DFT results

| Compound | Symmetry | Functional | E$_{form}$ [eV/atom] | experimental value |
|---|---|---|---|---|
| β-chromium heminitride | P-31m, #162 | PBEsol | -0.54 | formation enthalpy = -105.34 kJ/mol (298 K) |